Calculations on the (100) ZnAlNO surface (space group Pca21) (13.7 Å film) with r2SCAN+D3(BJ)-ATM yield a γ_surf of 1.90 J m-2. Calculations on the (010) surface of Zr2TiIr2In3 (space group Amm2) (6.4 Å film) with DFT-LDA (remark: doubtful: it includes the strain energy of another functional's geometry) yield a γ_surf of 2.31 J m-2. With PET-OMat-S (machine-learned potential), we obtain for the (110) ScNbP surface (space group Pnma) (9.4 Å film) a γ_surf of 1.81 J m-2. With MS-B86bl, we obtain for the (11-20) surface of In2Al2PAs3 (space group P3m1) (10.3 Å film) (remark: doubtful: it includes the strain energy of another functional's geometry) a γ_surf of 0.42 J m-2.